Calculated properties

compound & symmetry & theory & result \\
\hline
Tb2AgZn & No. 123 & r²SCAN+rVV10 & shear modulus μ 34 GPa; tensile modulus 89 GPa \\
Sr2CaAlO4F & No. 69 & r2SCAN & high-frequency dielectric constant ε_∞ (r2SCAN) 3.21 \\
Co8ScO4(PO4)3F4 & No. 1 & r²SCAN+U & E_f -2.05 eV/atom \\
Mo2Fe3Si (11-20) & No. 194 & r2SCAN & E_surf 2.75 J/m² \\